Relaxed structures from a DFT study of these cases:
- Ir in place of one Ta atom 1.3 Å below the Al-terminated Al3Ta(110) surface
- Ir in place of one Ta atom 4.0 Å below the Al-terminated Al3Ta(110) surface

They can include metastable forms, forms that only their symmetry keeps from distorting, and reference structures, such as a clean host or a free molecule. Many lattices were held, and may come from another functional. Learned potentials proposed many of the starting structures, and made any amorphous part.

A slab (42 Al, 1 Ir and 11 Ta atoms), relaxed in rev-vdW-DF2 with the first 18 atoms held:
54
Lattice="8.5481 0 0 -4.2741 8.1571 0 0 0 24.4" pbc="T T F"
Al 2.137 1.359 5.5
Al 6.411 1.359 5.5
Al -2.137 4.079 5.5
Al 2.137 4.079 5.5
Al -2.137 6.798 5.5
Al 2.137 6.798 5.5
Ta 0 0 6.859
Al 4.274 0 6.859
Al 0 2.719 6.859
Ta 4.274 2.719 6.859
Ta 0 5.438 6.859
Al 4.274 5.438 6.859
Al 2.137 1.359 8.219
Al 6.411 1.359 8.219
Al -2.137 4.079 8.219
Al 2.137 4.079 8.219
Al -2.137 6.798 8.219
Al 2.137 6.798 8.219
Ta 4.274 -0.001 9.601
Ta 0 2.72 9.601
Al 4.274 2.721 9.582
Al 0 5.438 9.599
Ta 4.274 5.438 9.601
Al -4.274 8.155 9.582
Al 2.137 1.36 10.935
Al 6.411 1.36 10.935
Al 2.147 4.078 10.955
Al 6.401 4.078 10.955
Al -2.147 6.798 10.955
Al 2.147 6.798 10.955
Ta 0 0.009 12.284
Al 4.274 0.001 12.301
Al 0 2.718 12.301
Ta 4.274 2.71 12.283
Ta 0 5.438 12.332
Al 4.274 5.438 12.319
Al 2.137 1.36 13.635
Al 6.412 1.36 13.635
Al 2.142 4.069 13.671
Al 6.407 4.069 13.672
Al -2.141 6.807 13.672
Al 2.142 6.807 13.671
Ir 4.274 5.437 14.786
Ta 4.275 0.004 14.967
Ta 0.001 2.715 14.967
Al 4.276 2.78 15.221
Al 0 5.438 15.215
Al 4.276 8.095 15.222
Al 2.138 1.36 16.27
Al 6.412 1.359 16.27
Al -2.091 4.12 16.41
Al 2.094 4.121 16.408
Al -2.09 6.756 16.411
Al 2.092 6.756 16.409

A slab (42 Al, 1 Ir and 11 Ta atoms), relaxed in rev-vdW-DF2 with the first 18 atoms held:
54
Lattice="8.5481 0 0 -4.2741 8.1571 0 0 0 24.4" pbc="T T F"
Al 2.137 1.359 5.5
Al 6.411 1.359 5.5
Al -2.137 4.079 5.5
Al 2.137 4.079 5.5
Al -2.137 6.798 5.5
Al 2.137 6.798 5.5
Ta 0 0 6.859
Al 4.274 0 6.859
Al 0 2.719 6.859
Ta 4.274 2.719 6.859
Ta 0 5.438 6.859
Al 4.274 5.438 6.859
Al 2.137 1.359 8.219
Al 6.411 1.359 8.219
Al -2.137 4.079 8.219
Al 2.137 4.079 8.219
Al -2.137 6.798 8.219
Al 2.137 6.798 8.219
Ta 0 2.73 9.608
Al 4.274 2.726 9.591
Al 0 5.43 9.591
Ta 4.274 5.425 9.608
Al -4.274 8.156 9.579
Ta 0 8.156 9.629
Al 2.129 1.369 10.922
Al 6.419 1.368 10.922
Al -2.143 6.785 10.921
Al 2.143 6.786 10.921
Al 2.138 4.077 10.96
Al 6.411 4.077 10.96
Ir 4.271 8.155 12.093
Ta 4.274 2.689 12.315
Ta 0 5.463 12.314
Al 0 8.154 12.299
Al 0 2.639 12.375
Al 4.275 5.514 12.375
Al 2.177 6.794 13.649
Al 2.102 1.36 13.652
Al 6.447 1.359 13.652
Al 2.137 4.077 13.657
Al 6.411 4.076 13.657
Al -2.175 6.793 13.651
Ta 0 8.154 14.952
Ta 0 2.776 15.094
Ta 4.274 5.373 15.095
Al 4.274 2.686 15.243
Al 0 5.464 15.242
Al 4.274 8.154 15.155
Al 2.111 1.333 16.291
Al 6.436 1.332 16.29
Al 2.136 4.075 16.293
Al 6.411 4.075 16.293
Al -2.161 6.817 16.289
Al 2.16 6.817 16.288
